Simulation summary

With GFN1-xTB (tight binding), we obtain for AlB<sub>7</sub>N<sub>8</sub> (space group Amm2) (remark: doubtful: it relaxed to a cell whose proportions differ from the given one's by over 8%) a hole mass (harmonic mean over directions) of 2.160 m_e.

With DFT-PBE, we obtain for ordered Ga<sub>1.5</sub>Al<sub>0.5</sub>O<sub>3</sub> (space group R3) ((0001) plane strained biaxially by +3%, remaining dimensions unchanged) a hole mass (harmonic mean over directions) of 1.748 m_e, an energy relative to the unstrained cell of 26.21 meV/atom and a mean in-plane stress, positive in tension of 13.86 GPa.

With DFT-PBE, we obtain for TiSi2O6 (space group C222) (at 12 GPa) (remark: doubtful) a hole mass (harmonic mean over directions) of 2.267 m_e.

With LDA+SOC, we obtain for Ge3SSeTe (space group P3m1) (remark: doubtful: the gap is so narrow that the bands may be inverted) a hole mass (harmonic mean over directions) of 0.115 m_e.

Calculations on ordered Ba<sub>0.5</sub>Ca<sub>0.5</sub>F<sub>2</sub> (space group R-3m) ((11-20) plane strained biaxially by +1.5%, remaining dimensions unchanged) with PBE+D3 (remark: doubtful) yield a hole mass (harmonic mean over directions) of 3.572 m_e.

With DFT (LDA), we obtain for w-BN (space group P6<sub>3</sub>mc) (+1.5% strain applied along the [0001] axis) (remark: doubtful) a hole mass (harmonic mean over directions) of 0.765 m_e.

Calculations on Cs<sub>2</sub>LiYF<sub>6</sub> (space group Fm-3m) with DFT-PBEsol (remark: doubtful) yield a hole mass (harmonic mean over directions) of 1.548 m_e.

Calculations on YInGaN3 (space group Imm2) (on the lattice of YInAlN3) with DFT-PBE yield a hole mass (harmonic mean over directions) of 0.488 m_e.

Calculations on GaB<sub>2</sub>N<sub>3</sub> (space group Cmcm) with TPSS yield a hole mass (harmonic mean over directions) of 0.802 m_e.

With GFN1-xTB (tight binding), we obtain for a 2D sheet of W<sub>2</sub>MoS<sub>3</sub>Se<sub>3</sub> (biaxial strain ε<sub>∥</sub> = +2%) a hole mass (harmonic mean over directions) of 1.323 m_e, an energy relative to the unstrained cell of 8.861 meV/atom and a mean in-plane stress, positive in tension of 2.222 N/m.

Calculations on Pb<sub>3</sub>CdSe<sub>4</sub> (space group C2/m) ((100) plane strained biaxially by +3%, remaining dimensions unchanged) with DFT-PBE (remark: doubtful) yield a hole mass (harmonic mean over directions) of 0.252 m_e.

With DFT-PBE, we obtain for Pb<sub>6</sub>SnS<sub>7</sub> (space group R-3) (remark: doubtful) a hole mass (harmonic mean over directions) of 0.137 m_e.

Calculations on Mg4SnSeTe4 (space group R3m) with DFT-r2SCAN yield a hole mass (harmonic mean over directions) of 0.580 m_e.

With PBE+D4, we obtain for Cu<sub>2</sub>BiSbO<sub>4</sub> (space group P2<sub>1</sub>/m) (remark: doubtful) a hole mass (harmonic mean over directions) of 1.472 m_e.

With SCAN, we obtain for ordered Hf<sub>0.25</sub>Ti<sub>0.75</sub>O<sub>2</sub> (space group C222) (+2.25% strain applied along the [100] axis) (remark: doubtful) a hole mass (harmonic mean over directions) of 2.189 m_e.

Calculations on Cd<sub>6</sub>ZnS<sub>7</sub> (space group I-4m2) ((110) in-plane biaxial strain of -3%) with DFT (LDA) yield a hole mass (harmonic mean over directions) of 0.263 m_e, an energy relative to the unstrained cell of 8.292 meV/atom and a mean in-plane stress, positive in tension of -1.851 GPa.